compound & symmetry & system & method & result \\
\hline
(10-10) hexagonal lanthanum iron gallium germanide La$_3$FeGa$_3$Ge$_2$ surface & P-62m & 12.3 Å thick layer & PET-OMat-S (machine-learned potential) & surface energy σ 0.73 J/m² \\
orthorhombic palladium boride Pd$_2$B & Pnnm & Al incorporated on the Pd sublattice, substituted fraction x = 1/16 & r2SCAN meta-GGA & length of lattice vector a 4.585 Å; b-axis length 5.264 Å; unit-cell parameter c 3.174 Å; average distance from the dopant site to its 3 nearest neighbors 2.301 Å; change in cell volume per atom 0.600 % \\